{"formula": "Lu₃LaO₆", "sg": "Pmn2₁", "xc": "r²SCAN", "mean atomic volume [Å3/atom]": 13}